DFT results

According to r2SCAN+SOC, a neutral Y-on-Al antisite in YSc2AlC (space group P4/mmm) (30-atom cell) has an electronic density of states near the Fermi level (within about 0.4 eV) of 0.534 states/eV per atom. At the HSE06 level, the (010) facet of PdPt4Zr (space group #63) (11.9 Å thick film) (remark: doubtful: it includes the strain energy of another functional's geometry) shows a surface energy σ of 2.33 J m⁻². According to HSE06, Cd substituting for Ga in RuPdGaAl (space group Pmmm) (1 in 8) has an electronic density of states near the Fermi level (within about 0.4 eV) of 0.162 states/eV per atom. At the PBEsol level, a La-for-Ca substitution (La_Ca) (next to 8 Ge and 4 Pt) in PtCa2Ge3 (space group #191) (1/8 substitution) shows a substitution energy of -0.56 eV.